Computed values

compound & symmetry & system & functional & remark & result \\
\hline
Si & - & Hf_i, charge +1, spin 3/2, about Td symmetry, nucleus: Hf with 10 Si at 2.51 to 2.80 Å, part of the defect and with the most spin & PBEsol on HSE06 geometries & hardly checked against measurements for such a metal; the orbital term is left out, and may be large; the isotropic part lacks core polarization & A_iso(¹⁷⁷Hf) -1.71 MHz; dipolar ¹⁷⁷Hf hyperfine coupling constant T (A∥ = a_iso + 2T) 0.00 MHz \\
hydrogenated amorphous silicon nitride (SiN:H) with 20% H (modelled as Si44N62H26) & - & reaction Si-H + CH3OH → Si-OCH3 + H2 of one molecule with one Si-H bond, at one 1.48 Å bond picked for a low transition state, with the attacked Si bonded to 1 H and 3 N, and the leaving H to 1 Si, before the molecule comes & r2SCAN+rVV10 & the glass is a bond-switching model & Bader atomic charge Q of the attacked silicon centre 2.96 e; Bader charge q(H) of the leaving atom -0.66 e \\
hexagonal La2O3 & P-3m1, #164 & F_O, on the 1a site with 6 La + 6 O neighbours at a mean 2.94 Å & DD-RSH-CAM & - & nearest-neighbor F-La distance (charge state +1) 2.82 angstrom; off-center distance of the F dopant, charge state +1 0.00 angstrom; nearest-neighbor F-La distance (charge state 0) 2.80 angstrom; off-center distance of the F dopant, charge state 0 0.01 angstrom \\
gas-phase ion-pair formation e⁻ + Cu(acac)(NCMe) → Cu(NCMe)⁺ + acac⁻ + e⁻ & - & NCMe: acetonitrile, acac: acetylacetonato & r2SCAN-D4//ωB97X-D3(BJ) & not checked against measurements & thermochemical reaction threshold ΔE(0 K) 7.43 eV \\
amorphous InGaZnO4 & - & O atom (bonded to 1 In, 1 Ga and 1 Zn at 1.79 to 2.09 Å), defect-free, quenched sample 1 & DFT (r2SCAN) & such values missed their lab check; a learned potential made the glass & ¹⁷O NMR quadrupolar coupling parameter C_Q 4.95 MHz; quadrupolar asymmetry parameter ηQ 0.84 \\
reaction Ru(hfac)* → Ru* + hfac* on Ru(0001) & - & hfac: hexafluoroacetylacetonate & harmonic transition-state theory on RPBE//rev-vdW-DF2 & an earlier saddle may be higher & base-10 logarithm of the forward reaction rate constant in s⁻¹ at 200 °C 10.8; base-10 logarithm of the forward reaction rate constant in s⁻¹ at 300 °C 11.2; base-10 logarithm of the forward reaction rate constant in s⁻¹ at 400 °C 11.4; log10 of the site-normalized backward rate constant in s⁻¹ at unit coverages, 300 °C 9.3 \\
t-phase Hf0.5Zr0.5O2 (space group P42/nmc) with 6.25 cation% Ge & - & clamped to the polar phase's (111) plane at +3% biaxial strain, in its own lowest orientation, one quasi-random Hf15Zr15Ge2O64 cell & DFT (PBEsol) & the same calculation in r2SCAN+rVV10 missed its lab check; the tetragonal cell is distorted, and is tetragonal only on average & relative energy ΔE (vs. monoclinic film) 17.7 meV per formula unit \\
AlN & F-43m, #216 & APB on (112), after sliding sideways from the ideal structure, mean of two inequivalent boundaries & PBEsol on r2SCAN geometries & not checked against measurements; the two boundaries charge each other, so it depends on their spacing & fault energy per unit area 5962 mJ/m² \\
reaction in which aqueous H2O2 retains its O–O bond while splitting the Ti–N bond of a Ti(OH)3-NH2 cluster mimicking an oxidized titanium nitride surface & - & 3 further explicit waters, etchant at 1 mol/L, a path on which the metal first binds the new group & ωB97M-V/SMD//B3LYP-D4 & this method missed its lab check; includes the metal's uptake of water; the metal may hold too few waters & relative electronic energy of the pre-reactive complex (separated reactants set to zero) -69.0 kJ/mol; electronic energy of the first transition state (Ti-O bond formation) relative to the separated reactants -64.6 kJ/mol; relative electronic energy of IM1 with the bond uncleaved and a new non-water group on the metal center (separated reactants as zero) -71.1 kJ/mol; electronic energy of TS2 (H transfer) relative to the separated reactants -16.7 kJ/mol; electronic energy, with respect to the isolated reactants, of the second intermediate with the bond unbroken and a new group other than H2O bound to the metal centre -74.2 kJ/mol; electronic energy of the third transition state relative to the separated reactants (Ti-O forms and H transfer) -70.8 kJ/mol \\
interstitial O2 molecule in a-InZnO with In:Zn = 5:1 & - & at a site beside a void where it rests at charge 0 as a triplet O2 molecule, with O bonded to no metal, and O bonded to no metal & DD-PBE0 & a learned potential made the glass; not checked against measurements, and a related check on crystals missed; one site in one model & transition level (0/2−) below Ec 0.33 eV; acceptor level (0/−) below Ec 0.39 eV; double acceptor level (−/2−) below Ec 0.28 eV \\
one Sc atom on free-standing pristine monolayer 1T-PtSe2 & - & - & rev-vdW-DF2 on r2SCAN+rVV10 geometries & the same calculation in r2SCAN+rVV10 missed its lab check; may not be converged & energy at the penetration transition state, referenced to the free atom -4.03 eV \\
gas-phase reaction Cu(acac)(CO) → Cu(acac) + CO & - & acac: acetylacetonato & a collision-limit estimate on r2SCAN-D4//PBE0-D3(BJ) & not checked against measurements & upper-bound log10 k(p→∞) at 200 °C, with k in s⁻¹ -4.6; upper-bound log10 k(p→∞) at 300 °C, with k in s⁻¹ -0.7; upper-bound log10 k(p→∞) at 400 °C, with k in s⁻¹ 2.0 \\
clean NiSi(010) (Pnma setting, b the shortest axis) & - & reaction MoCl5 → MoCl4* + Cl* at a full inhibitor layer of aniline (bound by aniline → C6H6N* + H*; 2.7 per nm²), 1.13 nm² cell & r2SCAN+rVV10 & an unconfirmed saddle; the slab has a lower form & reacting Mo···Cl separation at the transition state 2.48 angstrom; reacting Mo···Si separation at the transition state 2.73 angstrom; reacting Cl···Si separation at the transition state 2.72 angstrom \\
SiH adsorbed on Mo(110) precovered with 7.1 SiCl per nm² & - & 1.12 nm² cell & r2SCAN+rVV10//rev-vdW-DF2 & the same calculation in rev-vdW-DF2 missed its lab check on clean surfaces & energy of formation from SiH4(g) and H2(g) -1.01 eV; adsorption energy relative to that on the clean surface (positive = destabilized) 0.61 eV \\
Zn atom inserted into amorphous Ta2O5 & - & charge +2, mean over cells & DFT (r2SCAN) & a learned potential made the glass & Bader charge of Zn at the transition state of migration 1.36 e; total magnetization at the diffusion saddle point 0 μB; shortest interatomic distance to Zn at the migration transition state 1.94 angstrom; deformation energy of the glass at the diffusion transition state 2.18 eV \\
gas-phase dissociation Si(NH2)(OMe)2 → Si(NH2)(OMe) + OCH3 & - & - & CCSD(T)//ωB97X-D3(BJ) & not checked against measurements & bond cleavage energy at 0 K 2.81 eV \\
the reaction Co(iPr-amd)* + H* → Co* + HiPr-amd* on Co(0001) & - & HiPr-amd: N,N'-diisopropylacetamidine, iPr-amd: N,N'-diisopropylacetamidinate & harmonic transition-state theory on optB88-vdW//rev-vdW-DF2 & the same calculation in rev-vdW-DF2 missed its lab check on barriers; the saddle is only one stage's, and another may be higher; DFT didn't follow the whole path & log10 of the site-normalized forward rate constant in s⁻¹ at unit coverages, 200 °C -3.6; log10 of the site-normalized forward rate constant in s⁻¹ at unit coverages, 300 °C -0.6; log10 of the site-normalized forward rate constant in s⁻¹ at unit coverages, 400 °C 1.4; log10 of the site-normalized backward rate constant in s⁻¹ at unit coverages, 300 °C 5.4 \\
HfZrO4 & Pc & Fe on Hf's site, polar orthorhombic phase, Hf and Zr in alternate (001) planes, charge +2, spin 2, about C1 symmetry, nucleus: O with 1 Fe at 1.88 Å, 1 Hf at 2.16 Å and 1 Zr at 2.33 Å, 1.88 Å from the atom with the most spin & r2SCAN on HSE06 geometries & a lower, rearranged state exists; the ground state is unsure; in a test radical the isotropic part was over 25% off the all-electron value & ¹⁷O Fermi contact term -19.8 MHz; oxygen-17 anisotropic hyperfine constant b, defined by A∥ = a + 2b -18.3 MHz \\
InAs & F-43m, #216 & In-site B at the (111) ISF, charge 0 & HSE06 on r2SCAN geometries (VASP) & not checked against measurements & ΔE_seg (site adjacent to the fault plane, nearest position, negative = segregation favored) 0.027 eV; minimum segregation energy among sites near the fault, negative if attractive -0.018 eV \\
C5H9NO2 dissolved in water & - & singlet, protonated at amine N; ligand, in any protonation state: L-prolinate & ωB97M-V/SMD//B3LYP-D4 with no outer waters & - & E_HOMO -9.943 eV; energy of the lowest unoccupied molecular orbital (which may be diffuse) 1.042 eV; implicit-solvent free energy of solvation -148.9 kJ/mol; μ 14.95 D \\
TiN(001)/m-ZrO2(010)/TiN(001) stack with 5.5 extra O atoms per nm² & - & O atom (bonded to 4 Zr at 2.16 to 2.46 Å; 2.8 Å from the defect's centre; 4.4 Å into the monoclinic ZrO2(010) from the electrode's outer plane) at Cl on O's site (2.1 Å into the monoclinic ZrO2(010) from the electrode's outer plane) in a stack & r2SCAN ΔSCF & atoms' shifts narrowly missed their lab check; one small model of the interface & O 1s BE shift vs. the same atom without the defect -0.29 eV \\
C14 Laves phase BaNa2 & P6_3/mmc, #194 & r2SCAN structure & LAK & a lower, magnetic state may exist & Sharvin conductance per unit area through the (0001) plane 0.131 ×10¹⁵ S/m²; Sharvin conductance per unit area through the (10-10) plane 0.211 ×10¹⁵ S/m²; Sharvin conductance per unit area through the (11-20) plane 0.217 ×10¹⁵ S/m²; Sharvin conductance per unit area through the (10-11) plane 0.207 ×10¹⁵ S/m² \\
OH-terminated amorphous SiO2 (4.1 OH nm⁻²) & - & MoO2Cl2 adsorbed on a full inhibitor layer of benzotriazole (bound by benzotriazole + OH* → C6H4N3* + H2O; 2.1 per nm²), less one molecule per cell,, 1.45 nm² cell & transition-state theory on HSE06-D3(BJ)//r2SCAN+rVV10 & not checked against measurements; a better pose may have been missed; one patch of a glass that a learned potential made; the reference layer relaxed to a lower form; the slab has a lower form; with estimated vibrations & Arrhenius activation energy for molecular desorption (400 °C) 0.83 eV; 250 °C rate constant for desorption as the intact molecule, as log10(k/s⁻¹) 9.5; 400 °C rate constant for desorption as the intact molecule, as log10(k/s⁻¹) 11.3; 550 °C rate constant for desorption as the intact molecule, as log10(k/s⁻¹) 12.4 \\
neutral Ni atom interacting with a neutral Pb atom in vacuum & - & lowest electronic state found, head-on collision, by centre-of-mass energy & scalar-relativistic ωB97M-V & not checked against measurements; lacks spin-orbit coupling, which matters here & distance of closest approach at 1 eV 1.929 angstrom; distance of closest approach at 3 eV 1.820 angstrom; distance of closest approach at 10 eV 1.632 angstrom; distance of closest approach at 30 eV 1.409 angstrom; distance of closest approach at 100 eV 1.144 angstrom; distance of closest approach at 300 eV 0.903 angstrom \\
gaseous trimethyl(methylcyclopentadienyl)platinum (Pt(MeCp)Me3) & - & C atom (bonded to 3 H and C), isolated molecule & HSE06 ΔSCF on r2SCAN+rVV10 geometries & its lab check passed, but lacked some of these elements & EB(C 1s) (E_vac = 0, calibrated to one experimental line) 290.82 eV; C 1s XPS peak shift in binding energy, referenced to C with 4 bonded H neighbours in CH4 vapour -0.02 eV \\
Ni at the Ir/TiN coincidence phase boundary with (111) planes facing each other and Ti-terminated TiN & - & substituting on the most compressed Ir site, one solute atom per 1.02 nm², matched at 16:13 surface cells, rotated by 13.9°, TiN strained by 0.8% and 0.8% & DFT (r2SCAN) & not checked against measurements; an idealized interface, with no sites tried inside the TiN & solute segregation energy, referenced to a substitutional site in bulk Ir (negative values favour segregation) -0.25 eV \\
gas-phase dissociation HfCp2(OMe)2 → HfCp(OMe)2 + Cp & - & - & PBE0-D3(BJ)//ωB97X-D3(BJ) & not checked against measurements & bond cleavage energy at 0 K 3.52 eV \\
the gas-phase dissociative ionization e⁻ + TiF(NH3) → TiF⁺ + NH3 + 2 e⁻ & - & - & B2GP-PLYP-D3(BJ)//ωB97X-D3(BJ) & not checked against measurements; a ground state's spin is unsure & thermochemical reaction threshold ΔE(0 K) 7.83 eV \\
non-crystalline In-Zn oxide of metal composition In:Zn = 1:2 & - & In atom (neighbours O at 2.06, 2.13, 2.18, 2.32 and 2.43 Å; nearest metal In at 3.18 Å; 6.34 Å from the defect) at an O vacancy (charge +1; the missing O was bonded to 1 In and 3 Zn; nearest metals Zn at 1.7 Å, In at 1.8 Å, Zn at 2.2 Å, Zn at 2.7 Å and In at 3.2 Å) & DFT (r2SCAN) & a learned potential made the glass; it may ionize in a larger cell; this form is never the stable one in HSE06 & s-projected atomic spin population (PAW sphere) 0.003 electrons; p-electron spin moment of the atom within its PAW sphere 0.000 electrons; l = 2 spin population in the atom's PAW augmentation sphere 0.000 electrons \\
β-Si3N4 & P63/m & Ca on Si's site, with the pure elements as reservoirs & rev-vdW-DF2 with HSE06 band edges & not converged with the cell's size; not checked against measurements & formation energy with the Fermi level at midgap 3.28 eV; lowest-formation-energy charge state at midgap -2 e \\
monoclinic Ga2O3 & - & O_i, charge 0, at a 3-fold site of O, C1 symmetry & HSE06 at r2SCAN's lattice & - & d(O–O) at the defect 1.415 angstrom \\
gas-phase dissociative ionization e⁻ + SiMe3(NHMe) → SiMe2(NHMe)⁺ + CH3 + 2 e⁻ & - & - & PBE0-D3(BJ)//ωB97X-D3(BJ) & not checked against measurements & thermochemical reaction threshold ΔE(0 K) 9.29 eV \\